Compound	System	Functional	Remark	Result
H/Si(100)-(2×1) at one H per dimer atom	reaction Si-H* + MoO2(acac)2 → Si-MoO2(acac)* + Hacac (MoO2(acac)2 = bis(acetylacetonato)dioxomolybdenum), 2.36 nm² surface unit cell, gas-phase pressure of 10 Pa	transition-state theory on optB88-vdW//r2SCAN+rVV10	r2SCAN+rVV10 missed its lab check on sticking probabilities; with estimated vibrations	log10 of the rate constant of the reaction from the adsorbed state in s⁻¹ (250 °C) -8.4
clean (100) surface of TiN	reaction [C4H9S]* + TiBr4 → Br* + [C4H9S]TiBr3 at a full inhibitor layer of butanethiol (bound by BuSH → C4H9S* + ½ H2; 5.6 per nm²), less one molecule per cell,, 1.78 nm² surface unit cell, gas-phase pressure of 10 Pa	transition-state theory on optB88-vdW//r2SCAN+rVV10	not checked against measurements; from a constrained structure, not a true saddle; the reference layer relaxed to a lower form; with estimated vibrations	log10 of the rate constant of the reaction from the adsorbed state in s⁻¹ (400 °C) -3.7
amorphous MoO3 with 4.1 OH per nm² (a model of molybdenum's native oxide)	reaction Ru(tmm)(CO)3 → Ru(tmm)(CO)2* + CO (Ru(tmm)(CO)3 = tricarbonyl(trimethylenemethane)ruthenium) at a full inhibitor layer of pyridine (bound by pyridine → C5H4N* + H*; 2.0 per nm²), less one molecule per cell,, 1.46 nm² cell, gas at 10 Pa	transition-state theory on optB88-vdW//r2SCAN+rVV10	not checked against measurements; from a constrained structure, not a true saddle; one patch of a glass that a learned potential made; with estimated vibrations	log10 of the rate constant of the reaction from the adsorbed state in s⁻¹ (250 °C) -2.3
wurtzite CoO(0001) with 5.7 bridging OH per nm² (a model of native cobalt oxide)	reaction MoO2Cl2 → MoO2Cl* + Cl* at a full inhibitor layer of acetylacetone (enol) (bound by Hacac + OH* → C5H7O2* + H2O; 2.8 per nm²), 1.40 nm² surface unit cell, gas-phase pressure of 10 Pa	transition-state theory on optB88-vdW//r2SCAN+rVV10	not checked against measurements; a lower path may exist; from a constrained structure, not a true saddle; its electronic state is in doubt; the top may be a constrained point on the way into the layer; this method nearly closes the oxide's gap; with estimated vibrations	log10 of the rate constant of the reaction from the adsorbed state in s⁻¹ (400 °C) -0.2
pristine Ru(0001)	reaction [C4H9S]* + Si(OH)(OtBu)3 → OH* + [C4H9S]Si(OtBu)3 (Si(OH)(OtBu)3 = tris(tert-butoxy)(hydroxy)silane) at a full inhibitor layer of butanethiol (bound by BuSH → C4H9S* + ½ H2; 5.7 per nm²), less one molecule per cell,, 1.57 nm² surface unit cell, gas-phase pressure of 10 Pa	transition-state theory on optB88-vdW//r2SCAN+rVV10	not checked against measurements; a surface atom is drawn up, over an unknown barrier; an inhibitor lifts off the surface, over an unknown barrier; from a constrained structure, not a true saddle; with estimated vibrations	log10 of the rate constant of the reaction from the adsorbed state in s⁻¹ (250 °C) -51.7
OH-terminated amorphous HfO2 (6.7 OH nm⁻²)	reaction O-H* + Hf(NMe2)4 → O-Hf(NMe2)3* + HNMe2 (Hf(NMe2)4 = tetrakis(dimethylamido)hafnium) at a full inhibitor layer of pinacolborane (bound by HBpin + H* → BC6H12O2* + H2; 3.3 per nm²), less one molecule per cell,, 1.19 nm² surface unit cell, gas-phase pressure of 10 Pa	transition-state theory on optB88-vdW//r2SCAN+rVV10	not checked against measurements; a surface atom is drawn up, over an unknown barrier; an unconfirmed saddle; one patch of a glass that a learned potential made; with estimated vibrations	log10 of the rate constant of the reaction from the adsorbed state in s⁻¹ (250 °C) -17.0
Si0.5Ge0.5(100) with OH on the Si end and H on the Ge end of each dimer, placed on alternate sides of the row	reaction Ge-H* + MoCl5 → Ge-MoCl4* + HCl, 1.22 nm² surface unit cell, gas-phase pressure of 10 Pa	transition-state theory on optB88-vdW//r2SCAN+rVV10	r2SCAN+rVV10 missed its lab check on sticking probabilities; a higher saddle may lie on the way; an unconfirmed saddle; one random arrangement of the alloy; with estimated vibrations	log10 of the rate constant of the reaction from the adsorbed state in s⁻¹ (250 °C) 4.8
Cu2O(100) with 5.6 bridging OH per nm² (a model of copper's native oxide), carrying the product of Mo(cht)(CO)3 → Mo(cht)(CO)2* + CO	reaction Mo(cht)(CO)2* + H2 → Mo(cht)(CO)(H2)* + CO, 1.43 nm² surface unit cell, gas-phase pressure of 10 Pa	transition-state theory on HSE06-D3(BJ)//r2SCAN+rVV10	not checked against measurements; an unconfirmed saddle; the adsorbed and transition states count from slightly different forms of the surface; with estimated vibrations	log10 of the rate constant of the reaction from the adsorbed state in s⁻¹ (250 °C) -3.9
amorphous Si3N4 with 4.3×10¹⁴ cm⁻² NH2 and 4.3×10¹⁴ cm⁻² NH	reaction N-H* + HfCl4 → N-HfCl3* + HCl at a full inhibitor layer of octylphosphonic acid (bound by OctPO3H2 + NH2* → PC8H18O3* + NH3; 4.3 per nm²), 1.16 nm² surface unit cell, gas-phase pressure of 10 Pa	transition-state theory on ωB97M-V//r2SCAN+rVV10	not checked against measurements; from a constrained structure, not a true saddle; its edge-sharing tetrahedra may be unusually reactive; one patch of a glass that a learned potential made; the slab has a lower form; with estimated vibrations	log10 of the rate constant of the reaction from the adsorbed state in s⁻¹ (250 °C) -23.0
bare W(110)	reaction [C4H9S]* + AlMe2(OiPr) → Me* + [C4H9S]AlMe(OiPr) (AlMe2(OiPr) = isopropoxodimethylaluminium) at a full inhibitor layer of butanethiol (bound by BuSH → C4H9S* + ½ H2; 6.1 per nm²), 1.48 nm² cell, gas at 10 Pa	transition-state theory on rev-vdW-DF2//r2SCAN+rVV10	not checked against measurements; an inhibitor lifts off the surface, over an unknown barrier; from a constrained structure, not a true saddle; with estimated vibrations	log10 of the rate constant of the reaction from the adsorbed state in s⁻¹ (250 °C) -23.7
amorphous Ta2O5 with an OH density of 4.7 per nm², holding the product of O-H* + MoOF4 → O-MoOF3* + HF	reaction MoOF3* + H2 → MoHF3(OH)*, 1.27 nm² surface unit cell, gas-phase pressure of 10 Pa	transition-state theory on ωB97M-V//r2SCAN+rVV10	not checked against measurements; one patch of a glass that a learned potential made; the precursor's own reaction is doubtful; the slab has a lower form; with estimated vibrations	log10 of the rate constant of the reaction from the adsorbed state in s⁻¹ (250 °C) -13.2
bare Mo(110)	reaction [C4H9S]* + AlCl3 → Cl* + [C4H9S]AlCl2* at a full inhibitor layer of butanethiol (bound by BuSH → C4H9S* + ½ H2; 5.9 per nm²), less one molecule per cell,, 1.54 nm² cell, gas at 10 Pa	transition-state theory on rev-vdW-DF2//r2SCAN+rVV10	not checked against measurements; from a constrained structure, not a true saddle; the rate leaves out the wait in a deeper state, so may be far too fast; the top may be a constrained point on the way into the layer; with estimated vibrations	log10 of the rate constant of the reaction from the adsorbed state in s⁻¹ (250 °C) 6.8
bare C54-TiSi2(001)	reaction Ru(PhEt)(Et-chd) → Ru(PhEt)* + Et-chd* (with further changes of bonds; Ru(PhEt)(Et-chd) = (1-ethyl-1,4-cyclohexadiene)(ethylbenzene)ruthenium), 1.57 nm² cell, gas at 10 Pa	transition-state theory on rev-vdW-DF2//r2SCAN+rVV10	this method missed its lab check on sticking probabilities; a higher saddle may lie on the way; crowded by its periodic images; other bonds change too; the adsorbed molecule has a nearly broken bond; the saddle may be that of another motion; the slab has a lower form	log10 of the rate constant of the reaction from the adsorbed state in s⁻¹ (250 °C) 7.9
pristine Cu(100)	reaction MoCl5 → MoCl4* + Cl* at a full inhibitor layer of butanethiol (bound by BuSH → C4H9S* + ½ H2; 5.9 per nm²), less one molecule per cell,, 1.01 nm² surface unit cell, gas-phase pressure of 10 Pa	transition-state theory on optB88-vdW//r2SCAN+rVV10	not checked against measurements; an inhibitor lifts off the surface, over an unknown barrier; from a constrained structure, not a true saddle; includes a rearrangement of the surface; the adsorbed precursor is ionized, so this holds only at about one per cell; the inhibitors move aside, over an unknown barrier; the reference layer relaxed to a lower form; the top may be a constrained point on the way into the layer; with estimated vibrations	log10 of the rate constant of the reaction from the adsorbed state in s⁻¹ (400 °C) -0.6
bare cubic TaN(100), distorted	reaction HfCp(OMe)3 → C8H13HfO3* + H* (by C-H scission, with the H going to the surface's N; HfCp(OMe)3 = (cyclopentadienyl)trimethoxohafnium), 1.54 nm² surface unit cell, gas-phase pressure of 10 Pa	transition-state theory on rev-vdW-DF2//r2SCAN+rVV10	this method missed its lab check on sticking probabilities; its electronic state is in doubt; the ideal slab's distortion is peculiar to this cell	log10 of the rate constant of the reaction from the adsorbed state in s⁻¹ (250 °C) 1.9
Si-H-terminated α-cristobalite SiO2(101) (4.9 groups/nm²)	reaction Si-H* + Hf(MeCp)2Me(OMe) → Si-Hf(MeCp)2(OMe)* + CH4 (Hf(MeCp)2Me(OMe) = methoxo(methyl)bis(methylcyclopentadienyl)hafnium), 1.63 nm² surface unit cell, gas-phase pressure of 10 Pa	transition-state theory on ωB97M-V//r2SCAN+rVV10	r2SCAN+rVV10 missed its lab check on sticking probabilities; with estimated vibrations	log10 of the rate constant of the reaction from the adsorbed state in s⁻¹ (250 °C) -8.8
hydroxylated wurtzite ZnO(0001) (5.6 bridging OH/nm²)	reaction O-H* + MoCl5 → O-MoCl4* + HCl, 1.08 nm² surface unit cell, gas-phase pressure of 10 Pa	transition-state theory on HSE06-D3(BJ)//r2SCAN+rVV10	r2SCAN+rVV10 missed its lab check on sticking probabilities; a higher saddle may lie on the way; includes a rearrangement of the surface; the polar slab has an unscreened field; the saddle may be that of another motion; with estimated vibrations	log10 of the rate constant of the reaction from the adsorbed state in s⁻¹ (250 °C) -3.0
OH-terminated amorphous Al2O3 (7.2 OH nm⁻²)	reaction O-H* + Si3H8 → O-SiH(SiH3)2* + H2, 1.11 nm² surface unit cell, gas-phase pressure of 10 Pa	transition-state theory on ωB97M-V//r2SCAN+rVV10	r2SCAN+rVV10 missed its lab check on sticking probabilities; a higher saddle may lie on the way; an unconfirmed saddle; an upper limit; from a constrained structure, not a true saddle; includes a surface proton's move; one patch of a glass that a learned potential made; other bonds change too; the slab has a lower form	log10 of the rate constant of the reaction from the adsorbed state in s⁻¹ (250 °C) -0.6
pristine Co(0001)	reaction Ru(tmm)(CO)3 → C7H5O3Ru* + H* (by C-H scission; Ru(tmm)(CO)3 = tricarbonyl(trimethylenemethane)ruthenium) at a full inhibitor layer of trimethoxy(propyl)silane (bound by Si(nPr)(OMe)3 → SiC6H15O3* + ½ H2; 1.4 per nm²), 1.47 nm² surface unit cell, gas-phase pressure of 10 Pa	transition-state theory on optB88-vdW//r2SCAN+rVV10	not checked against measurements; from a constrained structure, not a true saddle; the inhibitors move aside, over an unknown barrier; the rate leaves out the wait in a deeper state, so may be far too fast; the top may be a constrained point on the way into the layer; with estimated vibrations	log10 of the rate constant of the reaction from the adsorbed state in s⁻¹ (250 °C) 7.6